First-principles data

[MACE-MPA-0+D3(BJ) (machine-learned potential)] Li2NbO6Ta [Pmm2, No. 25]: bulk modulus K = 118 GPa
[MACE-MPA-0 (machine-learned potential)] NbO6Zr2 [P-3m1, No. 164]: bulk modulus K = 249 GPa
[DFT-PBEsol] AlGaNP [P3m1, No. 156]: bulk modulus K = 119 GPa
[PET-OMat-S (machine-learned potential)] CoCu4Ni2Pt [P4mm, No. 99]: bulk modulus K = 175 GPa
[PET-OMat-S (machine-learned potential)] IrNi2PtSi4 [Pm, No. 6]: bulk modulus K = 178 GPa
[DFT-PBEsol] zinc-blende InN: bulk modulus K = 135 GPa; vs lab value: InN (wurtzite, P63mc): bulk modulus 125 GPa (X-ray diffraction)
[PET-MAD-S 1.6 (machine-learned potential)] Ga3N8Nb3 [Pm, No. 6]: bulk modulus K = 119 GPa
[PET-MAD-S 1.6+D3(BJ) (machine-learned potential)] HfSe2 [Pa-3, No. 205]: bulk modulus K = 101 GPa
[PET-OMat-S (machine-learned potential)] Fe2IrNi4Pd [Pmmm, No. 47]: bulk modulus K = 179 GPa
[DFT (LDA)] CaF2-type NiSi2: bulk modulus K = 165 GPa
[DFT-PBE] CdPb2Se3 [P-3m1, No. 164]: bulk modulus K = 51 GPa
[DFT-PBE] LaNbO8Si2 [I-4m2, No. 119]: bulk modulus K = 168 GPa
[MACE-MPA-0 (machine-learned potential)] CoFe2Ni2 [R-3m, No. 166]: bulk modulus K = 181 GPa
[DFT-PBE] rutile HfO2 (remark: doubtful): bulk modulus K = 213 GPa; vs lab value: HfO2 (PbCl2 type, Pnma): bulk modulus 340 GPa
[MACE-MPA-0 (machine-learned potential)] CuO4Zn3 [Cm, No. 8]: bulk modulus K = 123 GPa
[DFT-PBEsol] Cu2S4TiZn [I-42m, No. 121]: bulk modulus K = 89 GPa
[DFT-PBE] MgZnSc4O8 [F-43m]: bulk modulus K = 146 GPa
[SevenNet-0 (machine-learned potential)] Cu2Mg5O7 [I4/mmm, No. 139]: bulk modulus K = 155 GPa
[PET-MAD-S 1.6 (machine-learned potential)] RbKAs2F12 [P-1]: bulk modulus K = 20 GPa
[MACE-MPA-0 (machine-learned potential)] Ga2Hg2Mn [Fmmm, No. 69] (remark: not the ground state): bulk modulus K = 49 GPa
[DFT (LDA)] AuCu3-type Tl3Y [Pm-3m, No. 221]: bulk modulus K = 65 GPa
[DFT-PBE] L12 Ni3Fe [Pm-3m]: bulk modulus K = 197 GPa
[PBE+D3(BJ)] TiSSe [P3m1]: bulk modulus K = 42 GPa
[MACE-MPA-0 (machine-learned potential)] C6Si5Ta [P3m1, No. 156]: bulk modulus K = 205 GPa
[SevenNet-l3i5 (machine-learned potential)] Ba2NbO6Sn [P4/mmm, No. 123]: bulk modulus K = 114 GPa
[SevenNet-l3i5 (machine-learned potential)] Al2GaNi9 [P4/mmm, No. 123]: bulk modulus K = 192 GPa
[DFT-PBEsol] In3As2Sb [I-4m2]: bulk modulus K = 51 GPa
[SevenNet-l3i5 (machine-learned potential)] Li2NbS6Sb [R-3, No. 148]: bulk modulus K = 34 GPa
[SevenNet-0 (machine-learned potential)] In3Al2BAs6 [Cm]: bulk modulus K = 57 GPa
[SevenNet-0+D3(BJ) (machine-learned potential)] CsBaI3 [Pm-3m]: bulk modulus K = 29 GPa
[PET-OMAD-S (machine-learned potential)] HfSc3 [P-6m2, No. 187]: bulk modulus K = 57 GPa
[DFT-PBE] Al2AsSb [R3m], at 2 GPa: bulk modulus K = 64 GPa